DFT results

Within r2SCAN+rVV10, a freestanding ZrO2 membrane with (111) faces and 6 cation layers, derived from the polar oIII polymorph (Pca2_1) (polar axis c, with 1 × (OH⁻ added on the positive face and H⁺ added on the negative face), doped with 1 La for Zr and 1 interstitial H per 46 Å² cell, dopants in the middle layers) (remark: not checked against measurements) is found to have an average change in bond vectors upon doping, cation layer 1 counted from the polarization-positive face of 0.01 Å, an average change in bond vectors upon doping, cation layer 2 counted from the polarization-positive face of 0.02 Å, an average change in bond vectors upon doping, cation layer 3 counted from the polarization-positive face of 0.10 Å, an average change in bond vectors upon doping, cation layer 4 counted from the polarization-positive face of 0.23 Å, an average change in bond vectors upon doping, cation layer 5 counted from the polarization-positive face of 0.07 Å and an average change in bond vectors upon doping, cation layer 6 counted from the polarization-positive face of 0.02 Å.